First-principles data

We ran r2SCAN+rVV10 on goethite (HFeO2) (#62) (ferromagnetic (010) sheets with alternating magnetization) and found that its net magnetic moment μ is 0.00 μB per atom.
When FeNiB2 (#38) (under +2.25% shear between [001] and [010]) is calculated with r2SCAN meta-GGA, the net magnetic moment μ is 0.35 μB per atom.
When MnCoNi6 (#123) is calculated with DFT-LDA, the net magnetic moment μ is 1.02 μB per atom.
We ran DFT (PBEsol) on Mn3Ni2AgP3 (#38) and found that its net magnetic moment μ is 0.71 μB per atom.
We ran DFT-LDA on Li2CoSe2 (#115) (remark: not the ground state) and found that its net magnetic moment μ is 0.45 μB per atom.
We ran DFT (PBEsol) on Fe2CoNi (#99) and found that its net magnetic moment μ is 1.79 μB per atom.
When Ir2RhCoAl4 (#123) is calculated with DFT (PBE), the net magnetic moment μ is 0.06 μB per atom.
We ran r2SCAN meta-GGA on Sr2RhO4 (#139) and found that its net magnetic moment μ is 0.16 μB per atom.
When Ru3Co (#71) is calculated with DFT (PBEsol), the net magnetic moment μ is 0.28 μB per atom.
We ran DFT-LDA on TiVS2Te2 (#156) (lattice parameters set to MoVS2Te2 values) and found that its net magnetic moment μ is 0.04 μB per atom.
When VHfTaS6 (#156) is calculated with DFT-LDA, the net magnetic moment μ is 0.09 μB per atom.
We ran DFT-LDA on Fe4Ni (#69) (under biaxial strain of -1% in the (001) plane) and found that its net magnetic moment μ is 1.67 μB per atom. In the lab, unstrained Fe0.8Ni0.2 (alloy) shows a saturation moment per atom of 2.22 μB.